According to r2SCAN+rVV10, the reaction F(g) → F(surface) on initially unpassivated rhodium (111) surface with fluorine adsorbed to an areal density of 1.3 atoms/nm² (0.75 nm² supercell) (remark: this method missed its lab check; its electronic state is in doubt; r2SCAN+rVV10's magnetism here may be an artefact) has a mean reaction energy between zero coverage and this coverage of -3.72 eV.
At the DFT-r2SCAN level, an O atom (bonded to 1 Ga and 3 Zn; 3.44 Å from the defect) at an O vacancy holding two H (charge +2; as one H on metal and a hydroxyl; the missing O was bonded to 2 Ga and 1 Zn; nearest metals Zn at 1.7 Å, Ga at 1.8 Å, Ga at 3.1 Å, Ga at 3.3 Å and Ga at 3.3 Å) in amorphous Ga-Zn-O with Ga:Zn = 2:1 (remark: not checked against measurements; a learned potential made the glass; includes a lasting rearrangement of the glass; without the cell's charged background, about 0.2 eV higher per unit of positive charge; with the core hole its sign may differ) shows an initial-state O 1s binding energy relative to the average for oxygen in the defect-free film of -0.27 eV and an initial-state contribution to the O 1s binding energy shift, referenced to the same atom with no defect present of 0.41 eV.
At the B3LYP-D4/C-PCM with 12 explicit outer waters level, [Ce(CO3)(H2O)7]⁺ in aqueous solution (capped square antiprismatic, doublet, ligand bound by 2 O; ligand, in any protonation state: carbonate) shows a d_av(Ce–O_ligand) of 2.529 angstrom, a Ce–water bond distance (avg.) of 2.648 angstrom, a total number of HBs donated to the outer solvating waters of 13 and a number of hydrogen bonds accepted from outer-sphere water molecules of 9.
According to ωB97M(2) with measured sublimation enthalpies, the balanced reaction W(CO)6(g) + 6 H2O(g) ⟶ W(s) + 6 H2(g) + 6 CO2(g) (remark: the same calculation in ωB97M-V missed its lab check) has a reaction enthalpy at 298 K of 0.75 eV.
According to PW6B95-D3(BJ)//ωB97X-D3(BJ), TaFI4 + HF → TaF2I3 + HI (gas-phase protonolysis) (remark: the same calculation in ωB97M-V missed its lab check on activation energies) has a Δ‡H at 298 K (singlet PES, referenced to separated reactants) of 3.8 kJ/mol.
At the DFT-r2SCAN level, a Zn atom (bonded to 5 O at 1.99 to 2.20 Å) in amorphous In-Zn-O with In:Zn = 2:1 (pristine, quenched model 7) (remark: such values missed their lab check; a learned potential made the glass) shows a ⁶⁷Zn quadrupole coupling C_Q (eQV_zz/h) of -21.0 MHz and a quadrupolar asymmetry parameter η_Q of 0.83.
According to r2SCAN ΔSCF, a random atom in amorphous Ga-Zn-O with Ga:Zn = 1:1 (defectless) (remark: not checked against measurements; a learned potential made the glass) has an average Ga 2p binding energy shift of 16 sites with respect to the Ga average in the defect-free film of -0.02 eV, a XPS binding-energy shift of Ga 2p from the gallium average in the defect-free film (lowest value among 16 sites) of -0.38 eV, a Ga 2p binding energy minus its mean over Ga atoms in the defect-free film, highest of 16 sites of 0.37 eV, a Ga 2p XPS BE shift variability between sites (1 SD, n = 16) of 0.21 eV, a Ga 2p BE shift vs. the defect-free film's Ga mean (average of the 13 sites with 4 O as bonded neighbors) of 0.00 eV and a Ga 2p BE shift vs. the defect-free film's Ga mean (average of the 3 sites with 5 O as bonded neighbors) of -0.12 eV.
According to r2SCAN-D4/SMD//B3LYP-D4, the aqueous cleavage of the Si-O bond of Si(OH)3-OH by OH⁻ (6 further explicit waters, etchant at 1 mol/L, associative path) (remark: this method missed its lab check) has a maximum Gibbs energy rise from the reactants or any minimum to a later transition state at 25 °C of 58.5 kJ/mol and a log10 of the Eyring rate constant per bond (s⁻¹) at 25 °C and 1 M etchant of 2.5.
At the r2SCAN+rVV10 level, the reaction O-AlMe2* + H2O → O-AlMe(OH)* + CH4 (co-reactant's ligand exchange; following O-H* + AlMe3 → O-AlMe2* + CH4; the grafted Al is bonded to one O and one OH of the surface) on hydroxylated m-HfO2(-111) (2.3 terminal OH nm⁻², 2.3 bridging OH nm⁻²) (cell area 1.31 nm²) shows a ΔZPE (adsorbed reactants → transition state) of -0.11 eV, a ZPE correction to the TS energy (relative to separated reactants) of 0.01 eV, a zero-point energy correction to the adsorption energy before reaction of 0.12 eV and a ΔE_ZPE of reaction, separated products minus separated reactants of 0.08 eV.
According to TASK on r2SCAN+rVV10 geometries, a tetragonal-phase (P4mm) PbTiO3 (001) capacitor with a SrO-ended SrRuO3(001) lower electrode and a Pt(001) upper electrode, shorted (17 cation planes with TiO2 terminal layers, cubic perovskite SrRuO3 plus fcc Pt taking the film's in-plane lattice constant, abrupt single-domain, final polarization downward from spontaneous switching of the opposite starting polarity) (remark: the same calculation in HSE06 missed its lab check; carriers spilled into the film in r2SCAN+rVV10, so barriers and fields reflect a pinned band edge, not the interface) has a Φ_n (P pointing away from the interface) of 0.94 eV, a Schottky barrier for electrons Φ_Bn (P toward the contact) of -0.34 eV, a Φ_p (P pointing away from the interface) of 1.56 eV and a Schottky barrier for holes Φ_Bp (P toward the contact) of 2.84 eV.
At the DFT-HSE06 level, Hf on the La site next to Hf on the La site (Hf_La–Hf_La) in hexagonal La2O3 [P-3m1] (charge -1, spin 1/2, about C1 symmetry, nucleus: Hf with 5 O at 2.05 to 2.16 Å, part of the defect, 7.63 Å from the atom with the most spin) (remark: this charge is never the stable one; the cell is far too small for this state) shows a local spin population from Voronoi analysis of 0.002 electrons and a d-projected spin magnetization within the atom's PAW sphere of 0.001 electrons.
At the DFT-r2SCAN level, a Ga atom (bonded to 4 O; 3.28 Å from the defect) at an O vacancy (charge 0; the missing O was bonded to 1 In and 2 Ga; nearest metals Ga at 1.8 Å, In at 1.8 Å, Ga at 2.6 Å, Ga at 3.3 Å and Ga at 3.3 Å) in amorphous InGaZnO_x (In/Ga/Zn molar ratio 1/4/1) (remark: such values missed their lab check; a learned potential made the glass) shows a quadrupole interaction constant C_Q of the ⁷¹Ga nucleus of 9.7 MHz and a quadrupolar asymmetry parameter η_Q of 0.75.
At the harmonic transition-state theory on rev-vdW-DF2 level, SiCl4* dissociation to SiCl3* and Cl* on the Co/Si-terminated CoSi(100) surface at a preadsorbed CO coverage of 3.4 nm⁻² (supercell area of 1.17 nm²) (remark: this method missed its lab check on clean surfaces' barriers; DFT didn't follow the whole path; may be too fast, as any rise to the separated fragments isn't counted) shows a decadic logarithm of the forward rate coefficient in s⁻¹ at 200 °C of 7.6, a decadic logarithm of the forward rate coefficient in s⁻¹ at 300 °C of 8.5 and a decadic logarithm of the forward rate coefficient in s⁻¹ at 400 °C of 9.1.
According to harmonic transition-state theory on RPBE//rev-vdW-DF2, CH3OH(ads) → CH2OH(ads) + H(ads) on Ru(10-15) at a CO precoverage of 8.9 nm⁻² (supercell area of 1.35 nm²) (remark: the barrier may be too high, as the path starts above the reactants' lowest state; the layer rearranges into a higher form than its reference, and a lower one may exist; the search may have missed a lower arrangement of the layer; any barrier to entering the layer is left out) has a log₁₀ of the reaction probability per gas-surface collision at 300 °C, without blocking by the layer of -14.9.
According to optB88-vdW//rev-vdW-DF2, the Ni(PF3)4* → Ni(PF3)3* + PF3* step on a mixed Al/Ni-terminated NiAl(110) slab carrying 4.9 co-adsorbed C2H5 per nm² (supercell area of 1.64 nm²) (remark: the same calculation in rev-vdW-DF2 missed its lab check on clean surfaces' barriers; no saddle was found on the path) has an activation energy along the proposed path, from the adsorbed reactant of 1.39 eV, a barrier along the proposed path, relative to the gas-phase reactant of 0.67 eV and an E_max(covered) − E_max(clean) along the proposed path, each referenced to the gas of 0.10 eV.
At the r2SCAN+rVV10 level, the band of the wag of CH2 bonded to C and N (mixed with the umbrella of CH3 bonded to C; 2 modes per cell) at the reacting site before the step N-Hf(NH2)(NEtMe)2* + NH3 → N-Hf(NH2)2(NEtMe)* + HNEtMe (earlier: Hf(NEtMe)4 binds at N-H and loses NEtMe as HNEtMe, then NH3 replaces the grafted group's NEtMe with NH2, releasing HNEtMe) on β-Si3N4(0001) (NH2: 6.0 nm⁻², NH: 6.0 nm⁻²) (1.5 nm² surface cell) (remark: not checked against measurements) shows a per-cell infrared absorption intensity for light polarized normal to the surface of 1.4 km/mol.
At the DFT-HSE06 level, Mg on In's site next to Mg on In's site in bixbyite In2O3 [Ia-3] (charge -1, spin 1/2, on the In site with 6 O at a mean 2.18 Å and the In site with 6 O at a mean 2.19 Å, about C1 symmetry, nucleus: In with 6 O at 2.14 to 2.24 Å, 4.69 Å from the atom with the most spin) (remark: this charge is never the stable one; the isotropic part lacks core polarization) shows a smallest-magnitude principal value of the ¹¹⁵In hyperfine tensor of -31.9 MHz, an A(¹¹⁵In) principal value (second largest in magnitude) of -38.3 MHz and a ¹¹⁵In HFC tensor principal value of greatest magnitude of -38.6 MHz.
At the rev-vdW-DF2 level, the HfH(NH)Cl adsorbate on the Hf/N-terminated HfN(100) facet shows a r(Hf–H) within the adsorbate of 1.96 angstrom, a r(Hf–N) within the adsorbate of 1.96 angstrom and a r(N–H) within the adsorbate of 1.02 angstrom.
At the PW6B95-D3(BJ)//ωB97X-D3(BJ) level, gaseous Ru(CH3O)2F3 (remark: a ground state's spin is unsure) shows an energy of the quartet relative to the doublet of 0.4 kJ/mol.
According to G0W0 from r2SCAN + r2SCAN relaxation energies, Nb on the Al site (Nb_Al) in ordered AlSb0.125As0.875 [F-43m] (ordered alloy, 16e site, 4 As neighbours at a mean 2.48 Å) (remark: less sure for a partly filled d or f shell; a charge may not be stable; not converged with the cell's size; not checked against measurements) has a (+2/+1) CTL above the VBM of 0.22 eV.
According to r2SCAN ΔSCF on r2SCAN+rVV10 geometries, a C atom (in C5H7O2; bonded to 3 H and C; one of 2 alike) of reacted acetylacetone (enol) (split into C5H7O2 (on Ti) and H (on O)) on pristine (110) facet of rutile-type TiO2 (surface concentration Γ = 0.87 nm⁻²) (remark: other products may be lower) has a C 1s core-level binding energy (CLBE, from the surface's pre-adsorption vacuum level, aligned to one measured peak) of 290.86 eV.
At the DFT-r2SCAN level, a self-supporting film (orientation (101), thickness 1.12 nm) of CuAl2 [I4/mcm] (conduction along [1-1-1] at 300 K, partitioned by atomic-sphere projection weights, slab of 18 atomic layers cleaved to leave Al 0.34 Å above the underlying Cu plane on each face, ordered array of 4.3 F adatoms per nm² on the upper face) shows a fraction of the ballistic conductance carried by layer 12 from the top (Al) of 3.9 %, a fraction of the ballistic conductance carried by layer 13 from the top (Al) of 3.1 %, a fraction of the ballistic conductance carried by layer 14 from the top (Cu) of 8.7 %, a fraction of the ballistic conductance carried by layer 15 from the top (Al) of 3.4 %, a fraction of the ballistic conductance carried by layer 16 from the top (Al) of 3.2 % and a fraction of the ballistic conductance carried by layer 17 from the top (Cu) of 8.2 %.
At the r2SCAN on HSE06 geometries level, vanadium on the Al site in 2H-AlN (charge 0, spin 1, about C3v symmetry, nucleus: N with 3 Al at 1.88 Å and 1 V at 2.01 Å, 2.01 Å from the atom with the most spin) (remark: in a test radical the isotropic part was over 25% off the all-electron value) shows a ¹⁴N Fermi contact hyperfine constant of -1.75 MHz and a ¹⁴N dipolar HFCC A_dip (A∥ = A_iso + 2A_dip) of -0.43 MHz.
According to HSE06 on r2SCAN geometries, 4H-SiC (P63mc) with Te on 6.25% of the Si sites (3.0×10²¹ cm⁻³) (periodic array of neutral dopants, site beside 4 C (quasi-cubic), at the undoped r2SCAN lattice, site symmetry m, no spin-orbit coupling) (remark: not checked against measurements; a negative gap means that bands overlap; its carriers are neither clearly free nor bound) has a calculated HOMO–LUMO gap of the doped supercell over the sampled k-points of -0.250 eV.
At the r2SCAN with HSE06 band edges level, B on the O site (B_O) in zircon (ZrSiO4) (growth conditions chosen to minimise the dopant's formation energy, chemical potentials of -0.16 eV (B) and -4.3 eV (O) referenced to the elements) (remark: not checked against measurements) shows a defect formation energy at the valence band maximum (q = -3) of 21.04 eV and a midgap formation energy of 3.22 eV.
At the ωB97M-V/SMD//B3LYP-D4 level, the third intermediate in the aqueous cleavage of the Si-N bond of Si(NHSiH3)(NH2)2-NH2 (a cluster model of silicon nitride) by OH⁻ with N(CH3)4⁺ (3 further explicit waters, etchant at 1 mol/L, its parts already together, associative path; at this point: adduct) shows a bond order (Wiberg) of the Si–N linkage to the departing fragment of 0.39, an IAO partial charge of the central Si of 1.71 e, an IAO charge on the leaving N of -0.78 e and a WBI of the newly formed Si–O bond of 0.57.
At the r2SCAN+rVV10 level, Hf0.5Zr0.5O2 (polar orthorhombic Pca2₁) doped with Mg on 3.12% of the cation sublattice and charge-balanced by vacancies on 1.56% of O sites (epitaxial constraint: polar phase (001), biaxial strain +1%, orientation of lowest energy for this phase, 1 SQS, Zr16Hf15MgO63) shows a mean Bader net atomic charge on magnesium of 1.77 e, a mean Bader net atomic charge on hafnium of 2.73 e, a mean Bader net atomic charge on zirconium of 2.69 e and a mean Bader net atomic charge on oxygen of -1.36 e.
At the PBE0-D3(BJ)/SMD//B3LYP-D4 with no outer waters and a literature proton hydration energy level, [Co(C5H7O2)(H2O)4]²⁺(aq) ⇌ [Co(C5H7O2)(OH)(H2O)3]⁺(aq) + H⁺(aq) (ligand, in any protonation state: acetylacetonate) (remark: the same calculation in ωB97M-V/SMD missed its lab check; the method's mean absolute error on like measurements is 4.1 log units) shows a negative base-10 logarithm of the acid dissociation constant at 25 °C of 1.3.
At the PBE0-D3(BJ)//ωB97X-D3(BJ) level, the gas-phase abstraction Rh(EtCp)(chd) + OH → Rh(cyclo[C(CH2CH2)CHCHCHCH])(chd) + H2O (chd: 1,3-cyclohexadiene) (remark: the same calculation in ωB97M-V missed its lab check on activation energies) shows an enthalpy of the doublet transition state relative to the separated reactants at 298 K of -23.1 kJ/mol.
At the PBE0-D3(BJ)//ωB97X-D3(BJ) level, the gas-phase dissociation Si(OMe)3(Me-amd) → Si(OMe)2(Me-amd) + OCH3 (Me-amd: N,N'-dimethylacetamidinato) (remark: not checked against measurements) shows a BDE at 0 K of 4.41 eV.
According to r2SCAN on r2SCAN+rVV10 geometries, the reaction Si-H + HBr → Si-Br + H2 of one molecule with one Si-H bond in a-Si:H with 10 at.% H (H12Si108 model) (selected Si–H bond, r = 1.49 Å, low TS energy, Si (attacked) 1.49 Å from H and 2.32, 2.32, 2.35 Å from its Si neighbours, H (leaving) bound to 1 Si) (remark: barely checked against measurements; a learned potential made the glass; other bonds change too; probably about 0.2 eV too low, to judge by coupled cluster on molecules; the highest of 3 saddles; a higher saddle may lie on the way) has an E_a (from the molecule's lowest state next to the bond) of 0.19 eV.
At the DFT-r2SCAN level, Be on B's site in h-BN [P63/mmc] (at the measured lattice, charge -1, atom: B with 3 N at 1.40 to 1.47 Å, 2.5 Å from the defect) shows a ground-state Bader charge of B of 2.22 e and a shift in the QTAIM atomic charge of B from its value in the defect-free crystal of 0.00 e.